| compound | system | method | remark | initial-state ΔBE(O 1s) vs. the O mean in the defect-free film [eV] | defect-induced initial-state shift in the O 1s binding energy of the same atom [eV] |
|---|---|---|---|---|---|
| InGaZnO4 in the amorphous state | O atom (bonded to 2 In and 1 Zn; 2.95 Å from the defect) at an O vacancy holding one H (charge +1; as H on metal; the missing O was bonded to 1 In, 1 Ga and 2 Zn; nearest metals Ga at 2.0 Å, Zn at 2.2 Å, Zn at 2.4 Å, In at 3.0 Å and Ga at 3.1 Å) | r2SCAN | not checked against measurements; a learned potential made the glass; without the cell's charged background, about 0.2 eV higher per unit of positive charge; with the core hole its sign may differ | -0.86 | 0.20 |